{"compound": "reduced-density amorphous InGaZnO4 (ρ = 5.24 g cm⁻³)", "system": "O atom (bonded to 1 In, 1 Ga and 1 Zn at 1.82 to 2.02 Å), quenched structure 5, no defects", "method": "HSE06 on r2SCAN geometries", "remark": "such values missed their lab check; a learned potential made the glass", "¹⁷O QCC (C_Q) [MHz]": 5.52}